a-InGaZnO4 model prepared by cooling at 270 K/ps, O atom (bonded to 2 In and 2 Zn; 3.13 Å from the defect) at interstitial H (charge +1; as a hydroxyl; nearest metals Zn at 2.4 Å, Zn at 2.6 Å, In at 2.7 Å, Ga at 3.0 Å and In at 3.0 Å) / HSE06 on r2SCAN geometries (remark: such values missed their lab check; a learned potential made the glass; includes a lasting rearrangement of the glass) / ¹⁷O quadrupolar coupling constant C_Q 2.80 MHz